First-principles data

Q: What does DD-PBE0 on HSE06 geometries give for a pair made of substitutional Si on the Hf site and substitutional W on the Hf site in monoclinic HfO2 (charge -2, spin 1, about C1 symmetry, nucleus: W with 6 O at 2.02 to 2.24 Å, part of the defect and with the most spin) (remark: transition-metal guests' couplings missed their lab check; may be spin-contaminated; much of the isotropic part may be the PAW potential's error; the PAW potential made test molecules' isotropic parts too large; the orbital term is left out, and may be large; the isotropic part lacks core polarization)?
A: The isotropic ¹⁸³W hyperfine coupling a is -277 MHz.

Q: What does HSE06 give for a pair made of substitutional Mg on the Zn site and substitutional W on the In site in InGaZnO4 [P2/m] (Ga and Zn ordered in rows, charge +2, spin 1/2, on the In site with 6 O at a mean 2.19 Å, about C1 symmetry, nucleus: W with 6 O at 1.92 to 2.04 Å, part of the defect and with the most spin) (remark: transition-metal guests' couplings missed their lab check; sensitive to the k-mesh; much of the isotropic part may be the PAW potential's error; the PAW potential made test molecules' isotropic parts too large; the orbital term is left out, and may be large; the isotropic part lacks core polarization; in a test radical the isotropic part was over 25% off the all-electron value)?
A: The isotropic ¹⁸³W hyperfine coupling a is -94.7 MHz.

Q: What does DD-PBE0 on HSE06 geometries give for substitutional W on the Ga site in GaN (charge +1, spin 1, about C3v symmetry, nucleus: W with 4 N at 1.98 to 2.03 Å, part of the defect and with the most spin) (remark: transition-metal guests' couplings missed their lab check; much of the isotropic part may be the PAW potential's error; the PAW potential made test molecules' isotropic parts too large; the orbital term is left out, and may be large; the isotropic part lacks core polarization)?
A: The isotropic ¹⁸³W hyperfine coupling a is -134 MHz.

Q: What does HSE06 give for W on Hf's site next to interstitial O in HfZrO4 [Pc] (polar orthorhombic phase, Hf and Zr in alternate (001) planes, charge -2, spin 1, about C1 symmetry, nucleus: W with 7 O at 1.98 to 2.28 Å, part of the defect and with the most spin) (remark: transition-metal guests' couplings missed their lab check; much of the isotropic part may be the PAW potential's error; the PAW potential made test molecules' isotropic parts too large; the orbital term is left out, and may be large; the isotropic part lacks core polarization; in a test radical the isotropic part was over 25% off the all-electron value)?
A: The isotropic ¹⁸³W hyperfine coupling a is -151 MHz.